substitutionally Ge-doped Zn<sub>2</sub>SnO<sub>4</sub> (P<sub>4122</sub>) (25% of Sn sites, 3.1×10²¹ cm⁻³), periodic dopants in the neutral charge state, lattice vectors of the r2SCAN-relaxed undoped host, spin-orbit effects omitted by LAK on r2SCAN geometries (remark: not checked against measurements) => shift of the valence band maximum on doping, referenced to the host atomic cores 0.033 eV, spectral weight retained by the valence band edge 98 %, proportion of the VBM wavefunction residing on Ge 0.1 %, CBM energy of the doped crystal relative to the pristine CBM, after alignment at the host cores -0.034 eV, fraction of spectral weight preserved at the conduction band edge 99 %, percentage contribution of germanium to the conduction band minimum (CBM) 6.3 %
ZnO (P63mc) with P on 2.78% of the Zn sites (1.2×10²¹ cm⁻³), periodic array of neutral dopants, at the undoped r2SCAN lattice, site symmetry m, no spin-orbit coupling by HSE06 on r2SCAN geometries (remark: not checked against measurements; another form is close in energy, and other methods may prefer it) => shift of the valence band maximum on doping, referenced to the host atomic cores 0.010 eV, spectral weight retained by the valence band edge 67 %, proportion of the VBM wavefunction residing on P 0.1 %, CBM energy of the doped crystal relative to the pristine CBM, after alignment at the host cores 0.109 eV, fraction of spectral weight preserved at the conduction band edge 82 %, percentage contribution of phosphorus to the conduction band minimum (CBM) 6.6 %
InGaZnO4 (R3m) with W on 6.25% of the Ga sites (7.7×10²⁰ cm⁻³), crystal with Ga and Zn in separate layers, periodic array of neutral dopants, at the undoped r2SCAN lattice, site symmetry 3m, no spin-orbit coupling by LAK on r2SCAN geometries (remark: not checked against measurements; another form is close in energy, and other methods may prefer it) => shift of the valence band maximum on doping, referenced to the host atomic cores -0.027 eV, spectral weight retained by the valence band edge 95 %, proportion of the VBM wavefunction residing on W 0.2 %, exchange splitting of the valence band maximum (minority minus majority spin) 0.009 eV, CBM energy of the doped crystal relative to the pristine CBM, after alignment at the host cores 0.015 eV, fraction of spectral weight preserved at the conduction band edge 99 %
MgZnO<sub>2</sub>(Pmc21):F_O 6.25%, 2.6×10²¹ cm⁻³, ordered alloy, periodic array of neutral dopants, site beside 2 Mg and 2 Zn, at the undoped r2SCAN lattice, site symmetry m, no spin-orbit coupling by LAK on r2SCAN geometries (remark: not checked against measurements; another form is close in energy, and other methods may prefer it) => shift of the valence band maximum on doping, referenced to the host atomic cores -0.116 eV, spectral weight retained by the valence band edge 86 %, proportion of the VBM wavefunction residing on F 0.1 %, CBM energy of the doped crystal relative to the pristine CBM, after alignment at the host cores -0.228 eV, fraction of spectral weight preserved at the conduction band edge 97 %, percentage contribution of fluorine to the conduction band minimum (CBM) 2.1 %
Zn2SnO4 (P4122) with Al on 3.12% of the Zn sites (7.7×10²⁰ cm⁻³), periodic array of neutral dopants, site beside 6 O, at the undoped r2SCAN lattice, no spin-orbit coupling by LAK on r2SCAN geometries (remark: not checked against measurements) => shift of the valence band maximum on doping, referenced to the host atomic cores -0.016 eV, spectral weight retained by the valence band edge 90 %, proportion of the VBM wavefunction residing on Al 0.0 %, CBM energy of the doped crystal relative to the pristine CBM, after alignment at the host cores -0.047 eV, fraction of spectral weight preserved at the conduction band edge 100 %, percentage contribution of aluminum to the conduction band minimum (CBM) 0.5 %
MgZnO<sub>2</sub>(Pmc21):Hf_Mg 6.25%, 1.3×10²¹ cm⁻³, atomically ordered alloy, neutral dopants on a regular lattice, r2SCAN cell of the dopant-free crystal, SOC off by HSE06 on r2SCAN geometries (remark: not checked against measurements) => shift of the valence band maximum on doping, referenced to the host atomic cores -0.089 eV, spectral weight retained by the valence band edge 90 %, proportion of the VBM wavefunction residing on Hf 0.2 %, CBM energy of the doped crystal relative to the pristine CBM, after alignment at the host cores -0.397 eV, fraction of spectral weight preserved at the conduction band edge 99 %, percentage contribution of hafnium to the conduction band minimum (CBM) 2.4 %
4H-SiC (P63mc) doped with vanadium to 1.3×10²¹ cm⁻³ (2.78% of the silicon sites), periodically repeated neutral dopants, k site coordinated by 4 C, r2SCAN lattice constants of the pristine host, site symmetry m, no SOC by HSE06 on r2SCAN geometries (remark: not checked against measurements; another form is close in energy, and other methods may prefer it) => shift of the valence band maximum on doping, referenced to the host atomic cores -0.088 eV, spectral weight retained by the valence band edge 92 %, proportion of the VBM wavefunction residing on V 1.3 %, exchange splitting of the valence band maximum (minority minus majority spin) 0.005 eV, CBM energy of the doped crystal relative to the pristine CBM, after alignment at the host cores -0.075 eV, fraction of spectral weight preserved at the conduction band edge 80 %
InAlP<sub>2</sub> (P-4m2) containing 1.4×10²¹ Be atoms/cm³ in place of 12.5% of the Al atoms, atomically ordered alloy, neutral dopants on a regular lattice, r2SCAN cell of the dopant-free crystal, SOC off by r2SCAN (remark: not checked against measurements) => shift of the valence band maximum on doping, referenced to the host atomic cores 0.131 eV, spectral weight retained by the valence band edge 99 %, proportion of the VBM wavefunction residing on Be 0.8 %, CBM energy of the doped crystal relative to the pristine CBM, after alignment at the host cores 0.124 eV, fraction of spectral weight preserved at the conduction band edge 100 %, percentage contribution of beryllium to the conduction band minimum (CBM) 1.3 %
InGaZnO<sub>4</sub> (R3m) doped with niobium to 4.9×10²⁰ atoms/cm³ (4% of the gallium sites), layered Ga/Zn ordering, periodically repeated neutral impurities of C<sub>s</sub> symmetry, r2SCAN lattice of the pure host crystal, spin-orbit coupling not included by TASK on r2SCAN geometries (remark: not checked against measurements) => shift of the valence band maximum on doping, referenced to the host atomic cores -0.022 eV, spectral weight retained by the valence band edge 93 %, proportion of the VBM wavefunction residing on Nb 0.1 %, CBM energy of the doped crystal relative to the pristine CBM, after alignment at the host cores -0.025 eV, fraction of spectral weight preserved at the conduction band edge 99 %, percentage contribution of niobium to the conduction band minimum (CBM) 0.3 %
substitutionally F-doped Zn<sub>2</sub>SnO<sub>4</sub> (P<sub>4122</sub>) (6.25% of O sites, 3.1×10²¹ cm⁻³), neutral charge state, periodic dopant images, 3 Zn and 1 Sn nearest neighbours, cell held at the pristine r2SCAN lattice, site symmetry 1, SOC neglected by TASK on r2SCAN geometries (remark: not checked against measurements; another form is close in energy, and other methods may prefer it) => shift of the valence band maximum on doping, referenced to the host atomic cores -0.046 eV, spectral weight retained by the valence band edge 83 %, proportion of the VBM wavefunction residing on F 0.0 %, CBM energy of the doped crystal relative to the pristine CBM, after alignment at the host cores -0.313 eV, fraction of spectral weight preserved at the conduction band edge 98 %, percentage contribution of fluorine to the conduction band minimum (CBM) 1.7 %
HfS<sub>2</sub>:Re (space group P-3m1) with Re substituting 4.17% of Hf, [Re_Hf] = 6.2×10²⁰ cm⁻³, non-SOC calculation, bulk layered phase, ordered array of charge-neutral dopants, undoped lattice constants from r2SCAN+rVV10 by r2SCAN on r2SCAN+rVV10 geometries (remark: not checked against measurements) => shift of the valence band maximum on doping, referenced to the host atomic cores 0.000 eV, spectral weight retained by the valence band edge 95 %, proportion of the VBM wavefunction residing on Re 1.1 %, exchange splitting of the valence band maximum (minority minus majority spin) 0.012 eV, CBM energy of the doped crystal relative to the pristine CBM, after alignment at the host cores -0.051 eV, fraction of spectral weight preserved at the conduction band edge 64 %
wurtzite CdSe (P63mc) with Br on 2.78% of the Se sites (4.9×10²⁰ cm⁻³), periodic array of neutral dopants, at the undoped r2SCAN+rVV10 lattice, no spin-orbit coupling by HSE06 on r2SCAN geometries (remark: not checked against measurements) => shift of the valence band maximum on doping, referenced to the host atomic cores -0.037 eV, spectral weight retained by the valence band edge 95 %, proportion of the VBM wavefunction residing on Br 0.3 %, CBM energy of the doped crystal relative to the pristine CBM, after alignment at the host cores -0.093 eV, fraction of spectral weight preserved at the conduction band edge 100 %, percentage contribution of bromine to the conduction band minimum (CBM) 0.8 %